Calculated properties

[r2SCAN with HSE06 band edges] La₂MgNiO₆ (R3̄, #148), Cr-on-Ni substitution (CrNi): E_c − ε(0/1-) = 0.35 eV
[HSE06 hybrid DFT] ScNbO4 (Pnc2), Nb on Sc's site (remark: further charges may be stable): E_c − ε(1-/2-) = 0.49 eV
[r2SCAN with HSE06 band edges] ordered Hg₀.₅Cd₀.₅O (R3̄m, #166), Cd interstitial (Cdᵢ) (remark: further charges may be stable): E_c − ε(2+/1+) = 0.20 eV
[r2SCAN with HSE06 band edges] RbZnBe₃F₉ (P6̄c2, #188), Be interstitial (Beᵢ) (remark: further charges may be stable): E_c − ε(1+/0) = 0.09 eV
[r2SCAN with HSE06 band edges] alpha-Y₂TiO₅, Y interstitial (Yᵢ) (remark: further charges may be stable): E_c − ε(2+/1+) = 1.15 eV
[r2SCAN with HSE06 band edges] monoclinic aluminum orthoniobate (C2/m, #12), Cl-on-O substitution (ClO), atomic position 4i: 0.14, 0, 0.03: E_c − ε(1+/0) = 0.92 eV
[DD-RSH-CAM] Ti₃GeO₈ (C222, #21), Nb-on-Ti substitution (NbTi), 4k site at (0.25, 0.25, 0.75) (remark: further charges may be stable): E_c − ε(1+/0) = 0.40 eV
[r2SCAN+rVV10 with HSE06 band edges] Bi₆TeO₁₂ (R3̄, #148), Fe-on-Te substitution (FeTe) (remark: further charges may be stable): E_c − ε(3-/5-) = 0.70 eV